First-principles data

At the PBEsol + Boltzmann transport with a constant mean free path level, CaPd2Ge2 (I4/mmm) (r2SCAN structure) (remark: the same calculation in r2SCAN missed its lab check) shows an ordinary low-field Hall coefficient RH for B ∥ a at 295 K (negative for electrons) of 0.376 ×10⁻¹⁰ m³/C, a low-field ordinary Hall coefficient RH at 295 K for B ∥ c of 0.992 ×10⁻¹⁰ m³/C and an ordinary ⟨RH⟩ (295 K, B → 0, orientation average) of 0.581 ×10⁻¹⁰ m³/C.
According to PBEsol + Boltzmann transport with a constant relaxation time, Ca3Ni7B2 (R-3m) (r2SCAN structure) (remark: the same calculation in r2SCAN missed its lab check on Hall coefficients for a constant mean free path; so anisotropic that a polycrystal's value can lie far from the mean) has an ordinary low-field Hall coefficient RH for B ∥ a at 295 K (negative for electrons) of -10.3 ×10⁻¹⁰ m³/C, a low-field ordinary Hall coefficient RH at 295 K for B ∥ c of 5.10 ×10⁻¹⁰ m³/C and an ordinary ⟨RH⟩ (295 K, B → 0, orientation average) of -5.17 ×10⁻¹⁰ m³/C.
According to PBEsol + Boltzmann transport with a constant mean free path, intermetallic BaHg (#221) (crystal structure from r2SCAN) (remark: the same calculation in r2SCAN missed its lab check; the mean Hall coefficient's sign depends on the scattering that is assumed) has an ordinary low-field Hall coefficient RH at 295 K (negative for electrons) of 1.89 ×10⁻¹⁰ m³/C.
At the r²SCAN+SOC + Boltzmann transport with a constant relaxation time level, niobium boride (Nb2B3) (#63) (r2SCAN-relaxed structure, c < a < b) (remark: the same calculation in r2SCAN missed its lab check on Hall coefficients for a constant mean free path) shows an ordinary low-field Hall coefficient RH for B ∥ a at 295 K (negative for electrons) of -1.09 ×10⁻¹⁰ m³/C, a 295 K ordinary Hall coeff. (low field, B along b, − for electrons, + for holes) of -0.671 ×10⁻¹⁰ m³/C, a low-field ordinary Hall coefficient RH at 295 K for B ∥ c of -2.42 ×10⁻¹⁰ m³/C and an ordinary ⟨RH⟩ (295 K, B → 0, orientation average) of -1.39 ×10⁻¹⁰ m³/C.
At the PBEsol + Boltzmann transport with a constant mean free path level, intermetallic Lu2Au2In (#127) (crystal structure from r2SCAN) (remark: the same calculation in r2SCAN missed its lab check; so anisotropic that a polycrystal's value can lie far from the mean) shows an ordinary low-field Hall coefficient RH for B ∥ a at 295 K (negative for electrons) of 2.71 ×10⁻¹⁰ m³/C, a low-field ordinary Hall coefficient RH at 295 K for B ∥ c of -1.79 ×10⁻¹⁰ m³/C and an ordinary ⟨RH⟩ (295 K, B → 0, orientation average) of 1.21 ×10⁻¹⁰ m³/C.
At the PBEsol + Boltzmann transport with a constant mean free path level, lutetium platinum germanide (LuPtGe) (#62) (r2SCAN-optimized geometry with lattice parameters b < a < c) (remark: the same calculation in r2SCAN missed its lab check; so anisotropic that a polycrystal's value can lie far from the mean) shows an ordinary low-field Hall coefficient RH for B ∥ a at 295 K (negative for electrons) of 3.37 ×10⁻¹⁰ m³/C, a 295 K ordinary Hall coeff. (low field, B along b, − for electrons, + for holes) of 0.258 ×10⁻¹⁰ m³/C, a low-field ordinary Hall coefficient RH at 295 K for B ∥ c of 1.90 ×10⁻¹⁰ m³/C and an ordinary ⟨RH⟩ (295 K, B → 0, orientation average) of 1.84 ×10⁻¹⁰ m³/C.
According to r²SCAN + Boltzmann transport with a constant relaxation time, intermetallic LaPd2Al2 (#129) (crystal structure from r2SCAN) (remark: this method missed its lab check on Hall coefficients for a constant mean free path; the mean Hall coefficient's sign depends on the scattering that is assumed; so anisotropic that a polycrystal's value can lie far from the mean) has an ordinary low-field Hall coefficient RH for B ∥ a at 295 K (negative for electrons) of 0.594 ×10⁻¹⁰ m³/C, a low-field ordinary Hall coefficient RH at 295 K for B ∥ c of 1.72 ×10⁻¹⁰ m³/C and an ordinary ⟨RH⟩ (295 K, B → 0, orientation average) of 0.970 ×10⁻¹⁰ m³/C.
According to r²SCAN+SOC + Boltzmann transport with a constant mean free path, intermetallic Mg3Ir (#185) (crystal structure from r2SCAN) (remark: the same calculation in r2SCAN missed its lab check; the mean Hall coefficient's sign depends on the scattering that is assumed) has an ordinary low-field Hall coefficient RH for B ∥ a at 295 K (negative for electrons) of -0.112 ×10⁻¹⁰ m³/C, a low-field ordinary Hall coefficient RH at 295 K for B ∥ c of 1.14 ×10⁻¹⁰ m³/C and an ordinary ⟨RH⟩ (295 K, B → 0, orientation average) of 0.306 ×10⁻¹⁰ m³/C.
According to PBEsol + Boltzmann transport with a constant mean free path, intermetallic LaSn (#63) (r2SCAN-relaxed structure, c < a < b) (remark: the same calculation in r2SCAN missed its lab check; so anisotropic that a polycrystal's value can lie far from the mean) has an ordinary low-field Hall coefficient RH for B ∥ a at 295 K (negative for electrons) of 0.531 ×10⁻¹⁰ m³/C, a 295 K ordinary Hall coeff. (low field, B along b, − for electrons, + for holes) of 2.99 ×10⁻¹⁰ m³/C, a low-field ordinary Hall coefficient RH at 295 K for B ∥ c of 3.67 ×10⁻¹⁰ m³/C and an ordinary ⟨RH⟩ (295 K, B → 0, orientation average) of 2.40 ×10⁻¹⁰ m³/C.
At the PBEsol + Boltzmann transport with a constant mean free path level, CsGa7 (R-3m) (r2SCAN structure) (remark: the same calculation in r2SCAN missed its lab check; a component's sign depends on the scattering that is assumed; so anisotropic that a polycrystal's value can lie far from the mean) shows an ordinary low-field Hall coefficient RH for B ∥ a at 295 K (negative for electrons) of -58.0 ×10⁻¹⁰ m³/C, a low-field ordinary Hall coefficient RH at 295 K for B ∥ c of -11.7 ×10⁻¹⁰ m³/C and an ordinary ⟨RH⟩ (295 K, B → 0, orientation average) of -42.6 ×10⁻¹⁰ m³/C.
According to HSE06 + Boltzmann transport with a constant mean free path, intermetallic Y3Ir (#62) (r2SCAN-relaxed structure, c < a < b) (remark: the same calculation in r2SCAN missed its lab check; a component's sign depends on the scattering that is assumed) has an ordinary low-field Hall coefficient RH for B ∥ a at 295 K (negative for electrons) of -2.96 ×10⁻¹⁰ m³/C, a 295 K ordinary Hall coeff. (low field, B along b, − for electrons, + for holes) of -3.63 ×10⁻¹⁰ m³/C, a low-field ordinary Hall coefficient RH at 295 K for B ∥ c of 1.67 ×10⁻¹⁰ m³/C and an ordinary ⟨RH⟩ (295 K, B → 0, orientation average) of -1.64 ×10⁻¹⁰ m³/C.
At the LAK + Boltzmann transport with a constant relaxation time level, alpha-zirconium (crystal structure from r2SCAN) (remark: the same calculation in r2SCAN missed its lab check on Hall coefficients for a constant mean free path) shows an ordinary low-field Hall coefficient RH for B ∥ a at 295 K (negative for electrons) of -1.82 ×10⁻¹⁰ m³/C, a low-field ordinary Hall coefficient RH at 295 K for B ∥ c of 2.11 ×10⁻¹⁰ m³/C and an ordinary ⟨RH⟩ (295 K, B → 0, orientation average) of -0.511 ×10⁻¹⁰ m³/C.
According to LAK + Boltzmann transport with a constant mean free path, RhZn13 (C2/m) (r2SCAN structure, axes c < b < a) (remark: the same calculation in r2SCAN missed its lab check; a component's sign depends on the scattering that is assumed) has an ordinary ⟨RH⟩ (295 K, B → 0, orientation average) of 0.997 ×10⁻¹⁰ m³/C.
According to r²SCAN + Boltzmann transport with a constant relaxation time, half-Heusler MgCuBi (#216) (crystal structure from r2SCAN) (remark: this method missed its lab check on Hall coefficients for a constant mean free path) has an ordinary low-field Hall coefficient RH at 295 K (negative for electrons) of 1.85 ×10⁻¹⁰ m³/C.
According to r²SCAN + Boltzmann transport with a constant mean free path, intermetallic ZrIr (#63) (geometry optimized at the r²SCAN level, axis convention a < c < b) (remark: this method missed its lab check; a component's sign depends on the scattering that is assumed; so anisotropic that a polycrystal's value can lie far from the mean) has an ordinary low-field Hall coefficient RH for B ∥ a at 295 K (negative for electrons) of 9.18 ×10⁻¹⁰ m³/C, a 295 K ordinary Hall coeff. (low field, B along b, − for electrons, + for holes) of 1.10 ×10⁻¹⁰ m³/C, a low-field ordinary Hall coefficient RH at 295 K for B ∥ c of 4.15 ×10⁻¹⁰ m³/C and an ordinary ⟨RH⟩ (295 K, B → 0, orientation average) of 4.81 ×10⁻¹⁰ m³/C.
At the PBEsol + Boltzmann transport with a constant relaxation time level, molybdenum cobalt boride (Mo3CoB3) (#63) (structure optimized with r2SCAN, axes chosen so that c > b > a) (remark: the same calculation in r2SCAN missed its lab check on Hall coefficients for a constant mean free path; a component's sign depends on the scattering that is assumed) shows an ordinary low-field Hall coefficient RH for B ∥ a at 295 K (negative for electrons) of 3.61 ×10⁻¹⁰ m³/C, a 295 K ordinary Hall coeff. (low field, B along b, − for electrons, + for holes) of -0.874 ×10⁻¹⁰ m³/C, a low-field ordinary Hall coefficient RH at 295 K for B ∥ c of -5.83 ×10⁻¹⁰ m³/C and an ordinary ⟨RH⟩ (295 K, B → 0, orientation average) of -1.03 ×10⁻¹⁰ m³/C.
At the r²SCAN + Boltzmann transport with a constant mean free path level, calcium tin germanide (Ca2SnGe2) (#127) (crystal structure from r2SCAN) (remark: this method missed its lab check; the bands' parts of the mean Hall coefficient nearly cancel, so unequal scattering could change even its sign) shows an ordinary low-field Hall coefficient RH for B ∥ a at 295 K (negative for electrons) of -0.759 ×10⁻¹⁰ m³/C, a low-field ordinary Hall coefficient RH at 295 K for B ∥ c of 7.15 ×10⁻¹⁰ m³/C and an ordinary ⟨RH⟩ (295 K, B → 0, orientation average) of 1.88 ×10⁻¹⁰ m³/C.
According to PBEsol + Boltzmann transport with a constant relaxation time, strontium platinum germanide (SrPtGe) (#198) (crystal structure from r2SCAN) (remark: the same calculation in r2SCAN missed its lab check on Hall coefficients for a constant mean free path) has an ordinary low-field Hall coefficient RH at 295 K (negative for electrons) of 11.9 ×10⁻¹⁰ m³/C.
At the r²SCAN+SOC + Boltzmann transport with a constant mean free path level, L12 ZrIr3 (crystal structure from r2SCAN) (remark: the same calculation in r2SCAN missed its lab check) shows an ordinary low-field Hall coefficient RH at 295 K (negative for electrons) of 1.65 ×10⁻¹⁰ m³/C.
At the HSE06 + Boltzmann transport with a constant relaxation time level, intermetallic Y2Cu2In (#127) (crystal structure from r2SCAN) (remark: the same calculation in r2SCAN missed its lab check on Hall coefficients for a constant mean free path) shows an ordinary low-field Hall coefficient RH for B ∥ a at 295 K (negative for electrons) of 1.37 ×10⁻¹⁰ m³/C, a low-field ordinary Hall coefficient RH at 295 K for B ∥ c of 3.00 ×10⁻¹⁰ m³/C and an ordinary ⟨RH⟩ (295 K, B → 0, orientation average) of 1.91 ×10⁻¹⁰ m³/C.
According to LAK + Boltzmann transport with a constant relaxation time, YMgCu4 (F-43m) (r2SCAN structure) (remark: the same calculation in r2SCAN missed its lab check on Hall coefficients for a constant mean free path) has an ordinary low-field Hall coefficient RH at 295 K (negative for electrons) of -0.765 ×10⁻¹⁰ m³/C.
According to LAK + Boltzmann transport with a constant relaxation time, HgTaS2 (R-3m) (r2SCAN structure) (remark: the same calculation in r2SCAN missed its lab check on Hall coefficients for a constant mean free path; without dispersion, so weakly bound layers or chains may lie too far apart; the lattice has imaginary phonons at 295 K in one or more functionals; so anisotropic that a polycrystal's value can lie far from the mean) has an ordinary low-field Hall coefficient RH for B ∥ a at 295 K (negative for electrons) of -2.25 ×10⁻¹⁰ m³/C, a low-field ordinary Hall coefficient RH at 295 K for B ∥ c of -2.84 ×10⁻¹⁰ m³/C and an ordinary ⟨RH⟩ (295 K, B → 0, orientation average) of -2.44 ×10⁻¹⁰ m³/C.
According to r²SCAN+SOC + Boltzmann transport with a constant mean free path, platinum cadmium arsenide (Pt5CdAs) (#123) (crystal structure from r2SCAN) (remark: the same calculation in r2SCAN missed its lab check) has an ordinary low-field Hall coefficient RH for B ∥ a at 295 K (negative for electrons) of 7.93 ×10⁻¹⁰ m³/C, a low-field ordinary Hall coefficient RH at 295 K for B ∥ c of 3.72 ×10⁻¹⁰ m³/C and an ordinary ⟨RH⟩ (295 K, B → 0, orientation average) of 6.53 ×10⁻¹⁰ m³/C.
At the PBEsol + Boltzmann transport with a constant mean free path level, barium magnesium silicide (Ba2Mg3Si4) (#12) (r2SCAN-optimized geometry with lattice parameters b < a < c) (remark: the same calculation in r2SCAN missed its lab check; a component's sign depends on the scattering that is assumed) shows an ordinary ⟨RH⟩ (295 K, B → 0, orientation average) of 4.77 ×10⁻¹⁰ m³/C.